First-principles data

Hf4PdAg (space group P4/mmm), species: Ag by DFT (r2SCAN) -> energy to give off solid Ag 0.32 eV per Ag atom, mass fraction released as Ag in the first step 11.6 %